Computed values

Task: estimate the DD-r2SCAN result for Nb_Si in β-Si3N4 (total magnetization (μB): 0 for q = -3, 1 for q = -4, metastable minimum for q = -3) (remark: one charge is never the lowest (negative U); an unsure charge correction; such values missed their lab check).
Answer: vertical emission energy if radiative (electron capture at charge -3) 0.68 eV, vertical photoionization energy (electron release from charge -4) 2.26 eV, vertical emission energy if radiative (hole capture at charge -4) 4.70 eV and vertical photoionization energy (hole release from charge -3) 6.27 eV

Task: estimate the r2SCAN on PBEsol geometries result for randomly placed interstitial N atoms in Rh in Fm-3m (2.9 per 100 lattice sites).
Answer: rough share of the projected density of states at the Fermi level (on Rh) 100 % and rough share of the projected density of states at the Fermi level (on N) 0.0 %

Q: What does PBEsol ΔSCF on r2SCAN+rVV10 geometries give for a Si atom (in C4H12N2Si; bonded to 2 N, and to 2 Ru of the surface) of reacted SiH2(NMe2)2 (split into C4H13N2Si (on Ru) and H (on Ru)) on adsorbate-free Ru (0001) facet (coverage = 0.99/nm2) (remark: its lab check passed, but had no case like this; other products may be lower)?
A: The core-level Si 2p3/2 binding energy (from the Fermi level, calibrated to one measured line) is 100.11 eV.

Q: What does transition-state theory on rev-vdW-DF2//r2SCAN+rVV10 give for the reaction [C4H9S]* + Mo(NtBu)2(NMe2)2 → NMe2* + [C4H9S]Mo(NtBu)2(NMe2) (Mo(NtBu)2(NMe2)2 = bis(tert-butylimido)bis(dimethylamido)molybdenum) at a full inhibitor layer of butanethiol (bound by BuSH → C4H9S* + ½ H2; 5.6 per nm²) on clean TiN (100) facet (1.78 nm² periodic slab, gas held at 10 Pa) (remark: not checked against measurements; from a constrained structure, not a true saddle; the reference layer relaxed to a lower form; with estimated vibrations)?
A: The log10 of the rate constant of the reaction from the adsorbed state in s⁻¹ (250 °C) is -74.9.

Q: What does r2SCAN ΔSCF give for the V_O–C_Si pair in alpha-quartz SiO2 in #154 (charge +2, atom: C with 3 O at 1.27 to 1.29 Å, part of the defect) (remark: such values missed their lab check; less sure, as charge may have moved towards the hole)?
A: The final-state (screening) part of the C 1s shift (relative to C on Si's site at charge 0) is -0.08 eV.

Task: estimate the DFT (PBEsol) result for the Σ25(710)[001] symmetric tilt GB in fcc Ir (remark: the same calculation in r2SCAN missed its lab check).
Answer: grain boundary energy 2.035 J/m²

Task: estimate the RPBE//rev-vdW-DF2 result for Al(Me-amd)(CH3)* → Al(Me-amd)* + CH3* on the Al/Ni-terminated NiAl(110) surface (Me-amd: N,N'-dimethylacetamidinate) (remark: this method puts whole depositions too far uphill).
Answer: reaction energy (each species adsorbed separately) 0.31 eV

Task: estimate the harmonic transition-state theory on optB88-vdW//rev-vdW-DF2 result for HF* → F* + H* on F-precovered Mo(110) (7.1 F atoms/nm²) (simulation cell of 1.12 nm² in the surface plane) (remark: the same calculation in rev-vdW-DF2 missed its lab check on clean surfaces' barriers; any barrier to entering the layer is left out).
Answer: log10 of the reaction probability per collision from the gas (300 °C, if the layer doesn't block it) -3.5

Q: What does rev-vdW-DF2 give for Ir(CH2CHCH2)3 adsorbed on Si-terminated IrSi(011) (axes b < a < c)?
A: The zero-point energy change on adsorption is 0.03 eV, the net Bader charge on the adsorbate is -0.57 e, the work function change on adsorption (one adsorbate per 1.57 nm²) is -0.85 eV and the highest harmonic wavenumber of the adsorbate is 3126 cm-1.

Q: What does ωB97M-V//ωB97X-D3(BJ) give for the dissociation of SiH2FCl⁻ into SiHFCl⁻ and H in the gas phase (remark: not checked against measurements; the ion is at best metastable)?
A: The dissociation energy at 0 K is 1.63 eV.

Q: What does r2SCAN+rVV10 with PBEsol's Born charges and ε∞ give for rutile TiO2 ((101) film clamped to the lattice of MoO2, space group P1, the ideal rutile cell's axes, single domain at 0 K and fixed strain) (remark: this method missed its lab check; r2SCAN+rVV10 missed a lab check of how strain shifts anatase's soft mode; undoped rutile TiO2 comes out much too soft)?
A: The polarization induced by 1 MV/cm (normal to the film, in the softer sense) is 11.17 μC/cm² and the energy density stored at 1 MV/cm (normal to the film, in the softer sense) is 5.62 J/cm³.

Task: estimate the HSE06 ΔSCF on r2SCAN+rVV10 geometries result for a C atom (in C7H9Ru; bonded to 3 C and Ru) of the adsorbed product of the step O-H* + Ru(EtCp)2 → O-Ru(EtCp)* + EtCpH on surface-hydroxylated m-HfO2(-111) (2.3 OH_t and 2.3 OH_br per nm²) (coverage = 0.76/nm2) (remark: its lab check passed, but had no case like this; the product may have lower forms).
Answer: core-level C 1s binding energy (from the vacuum level of the adsorbate-free surface, calibrated to one measured line) 290.33 eV

Q: What does r2SCAN+rVV10 with HSE06 band edges + a hydrogenic model with r2SCAN's band mass give for Al_i in 2H-MoSe2 (dopant-favourable growth limit, μ_Al − μ_Al(elemental) = -0.82 eV) (remark: a lower state may be missing; not checked against measurements)?
A: The formation energy with Fermi level at valence band top (charge 0) is 3.14 eV.

Q: What does r2SCAN + Boltzmann transport with a constant mean free path give for Heusler Ni2ZrGa in Fm-3m (r2SCAN structure) (remark: this method missed its lab check; the lattice has imaginary phonons at 295 K in one or more functionals; the mean Hall coefficient's sign depends on the scattering that is assumed; the bands' parts of the mean Hall coefficient nearly cancel, so unequal scattering could change even its sign)?
A: The ordinary weak-field Hall coefficient at 295 K (negative if electron-like) is -0.128 ×10⁻¹⁰ m³/C.

Task: estimate the DFT (PBEsol) result for CoSi2 in Fm-3m (fluorite-type structure, in tension along [111], other stresses relaxed) (remark: not checked against measurements; in r2SCAN an instability sets in before the peak).
Answer: engineering tensile strain at the peak stress 30 %

Q: What does DFT (r2SCAN) give for As_O in wurtzite BeO in #186 (charge state -1)?
A: The displacement of As from the lattice site is 0.01 Å.

Task: estimate the LAK on r2SCAN geometries result for an O atom (neighbours Ga at 1.88 Å (which has 4 O), In at 2.30 Å (6 O), In at 2.36 Å (6 O), In at 2.54 Å (6 O); H at 2.13 Å; 2.13 Å from the defect) at interstitial H (charge 0; as H on metal; nearest metals Ga at 1.9 Å, In at 2.4 Å, In at 2.5 Å, In at 2.6 Å and Ga at 2.9 Å) in amorphous In-Ga-Zn-O (In:Ga:Zn = 3:2:1) (remark: a learned potential made the glass; this form is never the stable one in HSE06).
Answer: isotropic ¹⁷O hyperfine coupling -45.0 MHz, principal ¹⁷O hyperfine value (smallest in size) -12.0 MHz, principal ¹⁷O hyperfine value (middle in size) -13.0 MHz and principal ¹⁷O hyperfine value (largest in size) -110 MHz

Q: What does DFT (r2SCAN) give for tetragonal (P42/nmc) Hf0.5Zr0.5O2:Cd with Cd at a cation-site fraction of 6.25% and compensating V_O at an O-site fraction of 3.12% (unstressed, disorder represented by a single Hf15Zr15Cd2O62 quasirandom cell) (remark: the same calculation in r2SCAN+rVV10 missed its lab check; the tetragonal cell is distorted, and is tetragonal only on average)?
A: The mean static permittivity (at fixed strain) is 30.8, the lowest principal static permittivity (at fixed strain) is 25.1, the middle principal static permittivity (at fixed strain) is 31.2 and the highest principal static permittivity (at fixed strain) is 36.2.

Task: estimate the CCSD(T)//ωB97X-D3(BJ) result for the vapor-phase conversion of RhCl(PF3)2 into RhHCl2(PF3)2 via HCl oxidative addition (remark: the same calculation in ωB97M-V missed its lab check on transition metals' reaction enthalpies).
Answer: reaction enthalpy at 298 K -53.6 kJ/mol

Task: estimate the ωB97M-V/SMD//B3LYP-D4 with no outer waters result for the dication [Ru(C3H4N2)(H2O)5]²⁺ in water (octahedral, singlet, ligand bound by 1 ring N, protonated at ring N; ligand, in any protonation state: pyrazole).
Answer: HOMO energy -8.144 eV, LUMO energy (may be a diffuse state) 0.381 eV, continuum solvation energy -847.7 kJ/mol and dipole moment (about the center of mass) 9.28 D

Q: What does r2SCAN+rVV10 on r2SCAN geometries give for an extra In atom in amorphous SiOCN with 11% H (charge +3, Fermi level at mid-gap, mean over cells' lowest sites) (remark: not checked against measurements; the glass is a bond-switching model; the glass settled further in some cells)?
A: The solution energy (against bulk In) is 6.77 eV and the solution energy (against a free In atom) is 4.12 eV.

Q: What does r2SCAN+rVV10 give for the reaction Si-N + NH3 → Si-NH2 + H-N of one molecule with one Si-N bond in silicon-rich hydrogenated amorphous silicon nitride (SiN:H) with 13% H (modelled as Si52N56H16) (at one 1.78 Å bond picked as typical, with the attacked Si bonded to 3 N and 1 Si, and the leaving N to 3 Si at angles of 116° and 122° to the bond) (remark: barely checked against measurements; the glass is a bond-switching model; probably about 0.2 eV too low, to judge by coupled cluster on molecules; the attacked bond doesn't fully break)?
A: The transition-state energy (relative to the free gas and the empty glass) is 1.94 eV and the activation barrier (from the molecule's lowest state beside the bond) is 2.55 eV.

Task: estimate the HSE06 ΔSCF result for a Si atom (bonded to 4 O at 1.59 to 1.67 Å; 1.9 Å into the amorphous SiO2 from the SiO2/HfO2 interface nearest the channel's upper face) in a stack of film of HfO2 on nitrided-SiO2/Si(001) (remark: atoms' shifts narrowly missed their lab check; one small model of the interface; the frozen core made Si's shifts 12% too large in test molecules; includes this model's interface dipole).
Answer: core-level Si 2p binding-energy shift (relative to the mean line inside the Si) 3.63 eV

Task: estimate the scalar-relativistic r2SCAN result for a neutral V atom interacting with a neutral W atom in vacuum (for the lowest state found, signed by the polarity of the tungsten end).
Answer: dipole moment (0.7 Å apart) 0.29 D, dipole moment (0.8 Å apart) -1.79 D, dipole moment (0.9 Å apart) -2.07 D, dipole moment (1 Å apart) -2.39 D, dipole moment (1.1 Å apart) -2.70 D and dipole moment (1.2 Å apart) -2.86 D